Computed values

PET-OMat-S (machine-learned potential) run on AlCoMnSi (space group F-43m, #216), +0.75% strain applied along the [111] axis finished: cell volume per atom = 11.2 Å³ per atom